1. SnC (No. 166), (11-20) face, 3.5 Å film: r2SCAN density of states within about 0.2 eV of the Fermi energy 0.514 states/eV per atom
2. Ni4Pt5 (No. 12), (001) face, 7.6 Å film: r2SCAN density of states within about 0.2 eV of the Fermi energy 1.017 states/eV per atom, electron spin polarization in an energy window around EF -43.88 %, maximum local spin moment 1.048 μ_B
3. PdRh4Mg5 (No. 123): MS1 density of states within about 0.2 eV of the Fermi energy 0.401 states/eV per atom
4. Cs2TcBr4I2 (I4/mmm), (100) surface, 7.8 Å film: MS-PBEl density of states within about 0.2 eV of the Fermi energy 1.604 states/eV per atom
5. Co2Ir3Ru2 (No. 12), (100) face, 8.7 Å film: PBEsol density of states within about 0.2 eV of the Fermi energy 1.342 states/eV per atom, electron spin polarization in an energy window around EF -11.49 %, maximum local spin moment 1.637 μ_B
6. Ta5Te2 (No. 139): r2SCAN+D3(BJ) density of states within about 0.2 eV of the Fermi energy 0.617 states/eV per atom
7. Cu3Ag4 (No. 107): HSE06 density of states within about 0.2 eV of the Fermi energy 0.235 states/eV per atom
8. AuEuAs (No. 194): r2SCAN density of states within about 0.2 eV of the Fermi energy 0.399 states/eV per atom, electron spin polarization in an energy window around EF 94.62 %, maximum local spin moment 6.915 μ_B